bare Cu(111) surface, reaction MoCl3* → MoCl2* + Cl* (further dissociation; following MoCl5 → MoCl4* + Cl* and then MoCl4* → MoCl3* + Cl*; the grafted Mo is bonded to four Cu of the surface), lateral cell area of 0.88 nm² / r²SCAN+rVV10 / transition-state interatomic distance of the Mo–Cl bond broken in the reaction: 3.39 angstrom / lower limit of the transition-state imaginary frequency: 17 cm⁻¹